Simulation summary

initially bare bixbyite In2O3(111), after adsorbing 1.7 HBr per nm², 1.78 nm² cell
functional: r2SCAN+rVV10
remark: from a provisional projection
mean Br-In ICOHP (added Br bonded to 2 In): -2.61 eV
mean Br-In bond order ICOBI (added Br bonded to 2 In): 0.40